First-principles data

| compound | space group | system | theory | result |
|---|---|---|---|---|
| Sc3In2N5 (100) surface | C2/m, monoclinic | 9.2 Å thin film | PBEsol | vacuum work function 5.16 eV |
| NiPdGe2 | Pmn21 | - | MACE-MPA-0 (machine-learned potential) | cell volume per atom 15.2 Å³/atom |
| Mg4CdZnAs4 | P1, triclinic | neutral Zn_{As} center (next to 1 Cd and 6 Mg), 30-atom simulation cell | rSCAN | calculated occupied-unoccupied gap 0.000 eV |
| NiAsSe3 | C2/m, monoclinic | - | LDA | DOS within ~0.4 eV of EF 0.556 states/eV per atom |